| crystal | symmetry | functional | result |
|---|---|---|---|
| KCuCr₂S₄ | C2 | DFT-r2SCAN | current spin polarization P (maximized over direction) 0.0 %; maximum altermagnetic splitting ΔE_max 0.00 eV; mean altermagnetic band splitting 0.000 eV; energy gain of the most stable altermagnetic configuration over the lowest non-altermagnetic one -1.2 meV per magnetic atom |
| NpHfC₂ | Fm3̄m | r²SCAN+rVV10 | maximum local magnetic moment 2.35 μB; magnetisation μ0M 0.50 T; magnitude of the spin polarization at the Fermi level 35 %; ferromagnetic stabilization energy relative to the lowest competing magnetic order 104 meV per magnetic atom |
| CaBeC | P4₂/mmc | DFT-r2SCAN | density ρ 2.29 g/cm3; cohesive energy of the solid 4.50 eV per atom; electronic DOS g(EF) 0.199 per eV per atom |
| RbCu₂TaTe₄ | P2 | DFT-HSE06 | computed bandgap energy 1.83 eV |